{"formula": "ordered Hf0.5Ti0.5Si", "sg": "P2_1/m", "case": "(100) biaxial strain, ε = +2%", "xc": "GGA-PBE", "volume [Å³ per atom]": 16.7}
{"formula": "ordered GaAs0.25P0.75", "sg": "P-43m", "case": "uniaxial strain ∥ [110]: -2.4%", "xc": "GGA-PBE", "volume [Å³ per atom]": 21.2}
{"formula": "SnNF", "sg": "F-43m", "xc": "WC", "volume [Å³ per atom]": 12.3}
{"formula": "SnGeSi10", "sg": "Cm", "case": "(010) biaxial strain, ε = -3.6%", "xc": "MACE-MPA-0 (machine-learned potential)", "volume [Å³ per atom]": 20.8}